| compound | symmetry | system | theory | calculated bandgap [eV] | measured |
|---|---|---|---|---|---|
| CuInGeSe4 | No. 82 | -1% biaxial strain parallel to (001) | GLLB-SC | 1.7 | unstrained CuInGeSe4 (tetragonal): band gap 1.26 eV |
| In2AgSn | No. 123 | constrained to the In2CuSn lattice | GGA-PBEsol | 0.0 | - |
| Pb8S7Se | Fmm2 | - | HSE | 1.6 | - |
| Mn4Ni3Pd | No. 229 | at p = 12 GPa | LDA | 0.0 | - |